First-principles data

Compound  Space group  Method  Remark  Energy of mixing from Pb5Sn3S8 and Cd5Sn3S8 in the Pmm2 structure [meV/atom]
Cd3Pb2Sn3S8  Pmm2, #25  revM06  doubtful: it includes the strain energy of another functional's geometry  41.20